Calculated properties

Si (silicon), substitutional carbon next to substitutional zinc, charge 0, spin 1, about C3v symmetry, nucleus: Si with 4 Si at 2.36 Å, 5.95 Å from the atom with the most spin, mean of 6 alike
functional: r2SCAN on HSE06 geometries
remark: the isotropic part lacks core polarization
Fermi-contact hyperfine coupling a for silicon-29: -3.11 MHz
anisotropic HF interaction constant b for ²⁹Si (defined by A∥ = a + 2b): -1.17 MHz